Task: estimate the DFT (r2SCAN) result for TiRh5Zn2 [I4/mmm].
Answer: cell length a 3.949 angstrom, length of lattice vector c 14.03 angstrom, mass density 10.52 g cm⁻³, average distance from each atom to its closest neighbor 2.623 angstrom and shortest interatomic distance d_min 2.608 angstrom